crystal	space group	system	functional	remark	result
BaCaCd$_{4}$Sb$_{4}$	P2/m, monoclinic	+4.5% uniaxial strain along [010]	PBE	-	first-shell Ca bond distance (max.) 3.392 angstrom; ⟨ε$_{⊥}$⟩ -1.213 %
cotunnite-type CaH2	Pnma	-2.4% biaxial strain in the (010) plane	PBE	-	first-shell Ca bond distance (max.) 2.608 angstrom; out-of-plane strain normal to (010) 1.417 %
Ca$_{3}$Mn$_{2}$O$_{7}$	Cmcm, orthorhombic	-	PBE	-	first-shell Ca bond distance (max.) 2.697 angstrom
distorted antiperovskite AsCa$_{3}$N	-	+1.5% biaxial strain in the (010) plane	PBEsol	-	first-shell Ca bond distance (max.) 2.410 angstrom; out-of-plane strain normal to (010) -0.690 %
Ca$_{3}$OSi	Imma, orthorhombic	-1% biaxial strain in the (001) plane	PBE	-	first-shell Ca bond distance (max.) 2.370 angstrom; out-of-plane strain normal to (001) 0.516 %
CaCuZn$_{4}$	Cmmm, orthorhombic	+0.75% biaxial strain in the (001) plane	PBEsol	-	first-shell Ca bond distance (max.) 3.360 angstrom; out-of-plane strain normal to (001) -0.345 %
orthorhombic perovskite calcium ruthenium trioxide	-	+0.8% uniaxial strain along [100]	PBEsol	-	first-shell Ca bond distance (max.) 2.644 angstrom; ⟨ε$_{⊥}$⟩ -0.334 %
post-perovskite calcium iridate	-	-0.5% biaxial strain in the (001) plane	PBE	-	first-shell Ca bond distance (max.) 2.535 angstrom; out-of-plane strain normal to (001) 0.289 %
Ca2MgH4P2O10	P-1	+1% biaxial strain in the (001) plane	PBEsol	-	first-shell Ca bond distance (max.) 2.742 angstrom; out-of-plane strain normal to (001) -0.608 %
calcium trisulfide	Pmm2, orthorhombic	at 1 GPa	PBEsol	doubtful: the k-mesh, or the interpolation on it, may be too coarse	first-shell Ca bond distance (max.) 2.865 angstrom
BaCaAl7Ga	P2	-1% biaxial strain in the (010) plane	PBE	-	first-shell Ca bond distance (max.) 3.587 angstrom; out-of-plane strain normal to (010) 0.845 %
anhydrite (calcium sulfate)	Cmcm, orthorhombic	+0.5% biaxial strain in the (100) plane	PBEsol	-	first-shell Ca bond distance (max.) 2.550 angstrom; out-of-plane strain normal to (100) -0.186 %